1. amorphous SiO2 surface with OH at an areal density of 4.1 nm⁻², C atom (in a molecule with no bond to the surface; bonded to 3 H and C) of intact adsorbed BuPO3H2, at a coverage of 0.69/nm²: r2SCAN ΔSCF on r2SCAN+rVV10 geometries (remark: its lab check passed, but had no case like this; one small patch, and a learned potential made the glass; the surface is metastable, as it has a lower form) core-level C 1s binding energy (from the vacuum level of the adsorbate-free surface, calibrated to one measured line) 289.78 eV